cubic IORb$_{3}$ (space group Pm$\bar{3}$m, #221) / DFT (PBEsol) / mean electron effective mass 0.27 electron masses
trigonal PtS$_{8}$SnZr$_{2}$ (space group P3m1, #156) / DFT (r2SCAN) / mean electron effective mass 0.63 electron masses
cubic Br$_{6}$GeSr (space group Fm$\bar{3}$m, #225) / r²SCAN+rVV10+SOC / mean electron effective mass 0.36 electron masses
rhombohedral CaCl$_{6}$In$_{2}$Pb (space group R3, #146) / DFT (r2SCAN) / mean electron effective mass 1.30 electron masses
rhombohedral LiScTe$_{2}$ (space group R$\bar{3}$m, #166) / hybrid DFT (HSE06) / mean electron effective mass 0.47 electron masses
triclinic Mg$_{2}$SSe$_{4}$TeZn$_{4}$ (space group P1, #1) / hybrid DFT (HSE06) / mean electron effective mass 0.16 electron masses
K3La2YTe6 (space group C2/m) / DFT (PBEsol) (remark: doubtful) / mean electron effective mass 0.49 electron masses
Ba2CdCaSe4 (space group P2/m) / DFT (PBEsol) / mean electron effective mass 0.17 electron masses
Mg2Hg4SeS5 (space group Cm) / SOGGA / mean electron effective mass 0.07 electron masses
monoclinic P$_{2}$Se (space group P2$_{1}$/m, #11) / HSE06+D3(BJ) / mean electron effective mass 0.20 electron masses
BeZnGeTe4 (space group I-4) / DFT (r2SCAN) / mean electron effective mass 0.29 electron masses
monoclinic AsBa$_{4}$FSe$_{2}$ (space group P2/m, #10) / DFT (PBEsol) (remark: doubtful) / mean electron effective mass 0.34 electron masses
La2YLuO6 (space group P21/c) / r²SCAN+D3(BJ)-ATM / mean electron effective mass 2.23 electron masses
cubic Ba$_{2}$FeO$_{6}$Sc (space group Fm$\bar{3}$m, #225) / r²SCAN-L (remark: not the ground state; doubtful: the gap is so narrow that the bands may be inverted) / mean electron effective mass 0.86 electron masses
tetragonal Ga$_{5}$InSb$_{6}$ (space group P$\bar{4}$m2, #115) / mTASK / mean electron effective mass 0.03 electron masses
Cd2SnSiN4 (space group I-4) / DFT-LDA / mean electron effective mass 0.14 electron masses
orthorhombic Al$_{2}$BGaSb$_{4}$ (space group Pmm2, #25) / DFT (r2SCAN) (remark: doubtful: the gap is so narrow that the bands may be inverted) / mean electron effective mass 0.17 electron masses
monoclinic HLiTe (space group P2$_{1}$/m, #11) / DFT (PBEsol) / mean electron effective mass 0.30 electron masses
orthorhombic GeO$_{8}$SiSn$_{2}$ (space group Cmm2, #35) / r²SCAN-L / mean electron effective mass 0.26 electron masses
Cu2ZnSiSTe3 (space group Cm) / HISS / mean electron effective mass 0.26 electron masses
orthorhombic Cd$_{2}$PbS$_{2}$Se$_{2}$ (space group Fmm2, #42) / LAK / mean electron effective mass 0.20 electron masses
orthorhombic CdS$_{2}$TeZn$_{2}$ (space group Imm2, #44) / DFT-LDA / mean electron effective mass 0.09 electron masses
triclinic C$_{4}$Ca$_{2}$N$_{4}$S$_{3}$Se (space group P1, #1) / DFT (r2SCAN) (remark: doubtful) / mean electron effective mass 1.40 electron masses
orthorhombic As$_{2}$Cd$_{3}$PRbZn (space group Pmm2, #25) / DFT (r2SCAN) / mean electron effective mass 0.21 electron masses
Li4CuAsBrCl (space group Imm2) / optPBE-vdW (remark: doubtful) / mean electron effective mass 0.33 electron masses
orthorhombic MgS$_{3}$Sn (space group Pnma, #62) / DFT (PBEsol) (remark: doubtful) / mean electron effective mass 0.20 electron masses
tetragonal GeSe$_{5}$Sn$_{4}$ (space group I4, #79) / DFT (r2SCAN) / mean electron effective mass 0.18 electron masses
orthorhombic AlGa$_{3}$P$_{3}$Sb (space group Amm2, #38) / hybrid DFT (HSE06) / mean electron effective mass 0.31 electron masses
triclinic BeGe$_{2}$PSb$_{3}$Zn (space group P1, #1) / DFT (r2SCAN) (remark: doubtful) / mean electron effective mass 0.20 electron masses
cubic HfIrLiSi (space group F$\bar{4}$3m, #216) / HLE17 / mean electron effective mass 0.47 electron masses
Ca3BBiO3 (space group P63/mmc) / AM05 / mean electron effective mass 0.20 electron masses
orthorhombic Al$_{5}$As$_{2}$P$_{3}$ (space group Imm2, #44) / DFT (r2SCAN) (remark: doubtful) / mean electron effective mass 0.32 electron masses